Task: estimate the SevenNet-0+D3(BJ) (machine-learned potential) result for Ga4TeSe3 (space group P3m1) (uniaxial strain ∥ [0001]: +1%, transverse dimensions constant) (remark: without LO-TO splitting).
Answer: highest zone-center phonon frequency 281 cm⁻¹

Q: What does PW91 give for Sn4CuAu3 (space group P-3m1) (-2% biaxial strain in the (0001) plane)?
A: The density of states at the Fermi level is 0.353 states/eV per atom.